Within vdW-DF2, hcp Fe in P63/mmc (+0.75% shear strain between [0001] and [1-100]) is found to have a frequency of the lowest Γ-point optical mode (negative values denote imaginary frequencies) of 216.0 cm-1. MgTiTeO6 in P312 was studied in r2SCAN+D3(BJ), where its frequency of the lowest Γ-point optical mode (negative values denote imaginary frequencies) equals 89.47 cm-1, its mean high-frequency relative permittivity equals 4.206, its static refractive index n(0) averaged over directions equals 2.051 and its Δn (ne − no) equals -0.365. SrRu2O6 in P-31m (biaxial ε∥ = +1.6%, (10-10) plane) was studied in DFT (r2SCAN), where its frequency of the lowest Γ-point optical mode (negative values denote imaginary frequencies) equals 104.0 cm-1. Within PET-OMat-S (machine-learned potential), Tl2HgSiSe4 in I-42m is found to have a frequency of the lowest Γ-point optical mode (negative values denote imaginary frequencies) of 13.04 cm-1. Within DFT (PBEsol), Ca4PbO5 in I4/m is found to have a frequency of the lowest Γ-point optical mode (negative values denote imaginary frequencies) of 92.86 cm-1, a mean high-frequency relative permittivity of 5.122, a static refractive index n(0) averaged over directions of 2.263 and a Δn (ne − no) of 0.270. Ba2Zn3 in R-3m was studied in hybrid DFT (HSE06), where its frequency of the lowest Γ-point optical mode (negative values denote imaginary frequencies) equals 47.68 cm-1. BeZn2Te3 in Imm2 was studied in DFT (r2SCAN), where its frequency of the lowest Γ-point optical mode (negative values denote imaginary frequencies) equals 59.30 cm-1. Pt5Rh in P-62m was studied in PET-OMat-S (machine-learned potential), where its frequency of the lowest Γ-point optical mode (negative values denote imaginary frequencies) equals 36.90 cm-1. BaLiIn3 in I-4m2 (using the BaZnIn3 cell parameters) was studied in hybrid DFT (HSE06), where its frequency of the lowest Γ-point optical mode (negative values denote imaginary frequencies) equals 51.51 cm-1. FeO4 in I-42m (at 6 GPa) was studied in r2SCAN+D3(BJ), where its frequency of the lowest Γ-point optical mode (negative values denote imaginary frequencies) equals 135.1 cm-1. Within DFT (r2SCAN), KInS in Cmcm is found to have a frequency of the lowest Γ-point optical mode (negative values denote imaginary frequencies) of 51.34 cm-1. Within MACE-MPA-0 (machine-learned potential), Pb2Zn2S3Te in Pm is found to have a frequency of the lowest Γ-point optical mode (negative values denote imaginary frequencies) of 34.35 cm-1. Hf3Co4Zn in R-3m was studied in DFT (r2SCAN), where its frequency of the lowest Γ-point optical mode (negative values denote imaginary frequencies) equals 98.12 cm-1. baddeleyite-type TaNO was studied in DFT (PBEsol), where its frequency of the lowest Γ-point optical mode (negative values denote imaginary frequencies) equals 130.6 cm-1, its mean high-frequency relative permittivity equals 8.876 and its static refractive index n(0) averaged over directions equals 2.979. CrRh4 in I4/mmm was studied in DFT (r2SCAN), where its frequency of the lowest Γ-point optical mode (negative values denote imaginary frequencies) equals 102.6 cm-1. Zr2VMo3N6 in P312 was studied in DFT (PBEsol), where its frequency of the lowest Γ-point optical mode (negative values denote imaginary frequencies) equals 130.5 cm-1. monoclinic Cu2GeS3 was studied in DFT (r2SCAN), where its frequency of the lowest Γ-point optical mode (negative values denote imaginary frequencies) equals 67.63 cm-1. ordered Mg0.5Zn0.5S in I-42d (uniaxial [110] strain of +1%) was studied in DFT (r2SCAN), where its frequency of the lowest Γ-point optical mode (negative values denote imaginary frequencies) equals 103.6 cm-1. Na2SnF6 in P-31m was studied in SG4, where its frequency of the lowest Γ-point optical mode (negative values denote imaginary frequencies) equals 64.59 cm-1, its mean high-frequency relative permittivity equals 1.987, its static refractive index n(0) averaged over directions equals 1.410 and its Δn (ne − no) equals 0.004. Within DFT (PBEsol), K2LaTlI6 in R3 (using the K2YTlI6 cell parameters) is found to have a frequency of the lowest Γ-point optical mode (negative values denote imaginary frequencies) of 22.50 cm-1, a mean high-frequency relative permittivity of 3.991, a static refractive index n(0) averaged over directions of 1.998 and a Δn (ne − no) of 0.000. Within DFT (r2SCAN), Ca4YScS6 in C2/m (using the Ca4YScSe6 cell parameters) is found to have a frequency of the lowest Γ-point optical mode (negative values denote imaginary frequencies) of 99.98 cm-1. AcAgOSe in P4/nmm (biaxial ε∥ = +0.5%, (110) plane) was studied in DFT (r2SCAN), where its frequency of the lowest Γ-point optical mode (negative values denote imaginary frequencies) equals 39.75 cm-1, its mean high-frequency relative permittivity equals 6.331 and its static refractive index n(0) averaged over directions equals 2.516. Al3BP3Sb in Amm2 was studied in DFT (PBEsol), where its frequency of the lowest Γ-point optical mode (negative values denote imaginary frequencies) equals 80.92 cm-1. Within hybrid DFT (HSE06), TiCr2 in Fd-3m (under +1.12% shear between [001] and [110]) is found to have a frequency of the lowest Γ-point optical mode (negative values denote imaginary frequencies) of 242.1 cm-1. ZrSn2Te6 in R-3 was studied in HSE06+D3(BJ), where its frequency of the lowest Γ-point optical mode (negative values denote imaginary frequencies) equals 17.09 cm-1. ZrNbMoN3 in P6322 was studied in MACE-MPA-0 (machine-learned potential), where its frequency of the lowest Γ-point optical mode (negative values denote imaginary frequencies) equals 91.16 cm-1. Within DFT (PBEsol), AgCuSc2Se4 in I-4 (external pressure of 4 GPa) is found to have a frequency of the lowest Γ-point optical mode (negative values denote imaginary frequencies) of -31.42 cm-1. Within PET-OMat-S (machine-learned potential), Ca2PdNiZn in Imm2 (-1.5% biaxial strain in the (001) plane) is found to have a frequency of the lowest Γ-point optical mode (negative values denote imaginary frequencies) of 99.18 cm-1. Within HSE06+D3(BJ), Al2HfN2 in R-3m is found to have a frequency of the lowest Γ-point optical mode (negative values denote imaginary frequencies) of 194.9 cm-1. Within PET-MAD-S 1.6 (machine-learned potential), Co4ZrTaSi4 in Cmmm ((001) plane strained biaxially by +1.6%, remaining dimensions unchanged) is found to have a frequency of the lowest Γ-point optical mode (negative values denote imaginary frequencies) of 69.45 cm-1. ordered Ge0.8Si0.2 in R3m was studied in DFT (r2SCAN), where its frequency of the lowest Γ-point optical mode (negative values denote imaginary frequencies) equals 50.87 cm-1. Within DFT (r2SCAN), cinnabar-type HgTe is found to have a frequency of the lowest Γ-point optical mode (negative values denote imaginary frequencies) of 20.64 cm-1.